Simulation summary

r²SCAN with spin–orbit coupling gives intermetallic Co4NiPt3 [Immm, No. 71] an orbital moments (spins along a, Ni) of 0.050 μB and an orbital moments (spins along b, Ni) of 0.016 μB.

r²SCAN with spin–orbit coupling predicts that intermetallic FeRh4Zn2Sn [P4/mmm, No. 123] has an orbital moments (spins along c, Fe) of 0.059 μB, an orbital moments (spins along c, Rh) of 0.014 μB, an orbital moments (spins along a, Fe) of 0.057 μB and an orbital moments (spins along a, Rh) of 0.014 μB.

r²SCAN with spin–orbit coupling predicts that Sc2FePdC (scandium iron palladium carbide) [P4/mmm, No. 123] has an orbital moments (spins along c, Fe) of 0.042 μB and an orbital moments (spins along a, Fe) of 0.021 μB.

r²SCAN with spin–orbit coupling gives SrCaMnTiO6 [P4mm, No. 99] an orbital moments (spins along c, Mn) of -0.017 μB and an orbital moments (spins along a, Mn) of -0.015 μB.

r²SCAN with spin–orbit coupling gives Mn2Co4Zn3 [P-3m1] an orbital moments (spins along c, Mn) of 0.015 μB and an orbital moments (spins along a, Mn) of 0.015 μB.

r²SCAN with spin–orbit coupling gives intermetallic MnAu4Sn [P4/mmm, No. 123] an orbital moments (spins along c, Mn) of 0.015 μB and an orbital moments (spins along [110], Mn) of 0.004 μB.

r²SCAN with spin–orbit coupling predicts that intermetallic Fe2MnAl [P4/mmm, No. 123] has an orbital moments (spins along c, Fe) of 0.047 μB, an orbital moments (spins along c, Mn) of 0.014 μB, an orbital moments (spins along a, Fe) of 0.049 μB and an orbital moments (spins along a, Mn) of 0.017 μB.

r²SCAN with spin–orbit coupling predicts that intermetallic Co2Ni3Pt2 [C2/m, No. 12] has an orbital moments (spins along [1 0 −0.44], Co) of 0.069 μB, an orbital moments (spins along [1 0 −0.44], Pt) of 0.086 μB, an orbital moments (spins along b, Co) of 0.077 μB and an orbital moments (spins along b, Pt) of 0.101 μB.

r²SCAN with spin–orbit coupling predicts that intermetallic Fe2PdAu [P4/mmm, No. 123] has an orbital moments (spins along c, Fe) of 0.064 μB, an orbital moments (spins along c, Pd) of 0.022 μB, an orbital moments (spins along a, Fe) of 0.052 μB and an orbital moments (spins along a, Pd) of 0.023 μB.

r²SCAN with spin–orbit coupling gives CuMn4O8 [C2/m] an orbital moments (spins along [−0.01 0 1], Cu) of 0.037 μB and an orbital moments (spins along [1 0 0.94], Cu) of 0.064 μB.

r²SCAN with spin–orbit coupling predicts that LaCoSb (lanthanum cobalt antimonide) [Cmcm, No. 63] has an orbital moments (spins along c, La) of -0.006 μB and an orbital moments (spins along a, La) of 0.009 μB.

r²SCAN with spin–orbit coupling predicts that K2MnSnBr6 [R-3] has an orbital moments (spins along [1 −0.52 −0.35], Mn) of 0.014 μB and an orbital moments (spins along [1 0.35 0.46], Mn) of 0.014 μB.

r²SCAN with spin–orbit coupling predicts that CsMnIO6 [P312, No. 149] has an orbital moments (spins along [0.04 0 1], Mn) of -0.015 μB and an orbital moments (spins along [1 0 −0.02], Mn) of -0.014 μB.

r²SCAN with spin–orbit coupling gives intermetallic Fe3Ir [Pmmn, No. 59] an orbital moments (spins along b, Ir) of 0.000 μB and an orbital moments (spins along a, Ir) of 0.006 μB.

r²SCAN with spin–orbit coupling gives Cu2FeScO4 (copper iron scandium oxide) [P-3m1, No. 164] an orbital moments (spins along [0.08 0.15 1], Fe) of 0.025 μB and an orbital moments (spins along [0.50 1 −0.01], Fe) of 0.018 μB.

r²SCAN with spin–orbit coupling predicts that Y2TiZnAs2O2 [P-4m2] has an orbital moments (spins along c, Ti) of -0.017 μB and an orbital moments (spins along b, Ti) of -0.012 μB.

r²SCAN with spin–orbit coupling gives Fe5NiPt6 [Cmmm] an orbital moments (spins along c, Ni) of 0.044 μB and an orbital moments (spins along b, Ni) of 0.042 μB.

r²SCAN with spin–orbit coupling gives CrS2 (chromium sulfide) [P-3m1, No. 164] an orbital moments (spins along c, Cr) of -0.023 μB, an orbital moments (spins along c, S) of 0.002 μB, an orbital moments (spins along a, Cr) of -0.019 μB and an orbital moments (spins along a, S) of 0.002 μB.

r²SCAN with spin–orbit coupling gives TiMn3Ga2C2 (titanium manganese gallium carbide) [P3m1, No. 156] an orbital moments (spins along a, Ti) of -0.010 μB.

r²SCAN with spin–orbit coupling gives CrGeOS [Amm2, No. 38] an orbital moments (spins along [0 1 0.23], Cr) of -0.022 μB and an orbital moments (spins along [0 1 −0.17], Cr) of -0.022 μB.

r²SCAN with spin–orbit coupling gives Mn2Co2NiPtGa2 [P-4m2, No. 115] an orbital moments (spins along c, Mn) of 0.024 μB and an orbital moments (spins along a, Mn) of 0.025 μB.

r²SCAN with spin–orbit coupling predicts that Sr2EuAsCl3 [P4/mmm, No. 123] has an orbital moments (spins along c, Eu) of -0.003 μB and an orbital moments (spins along a, Eu) of -0.022 μB.

r²SCAN with spin–orbit coupling gives CrAu3 [I4/mmm] an orbital moments (spins along c, Cr) of -0.027 μB and an orbital moments (spins along a, Cr) of -0.029 μB.

r²SCAN with spin–orbit coupling gives intermetallic NbCo8 [I4/mmm, No. 139] an orbital moments (spins along c, Nb) of -0.023 μB.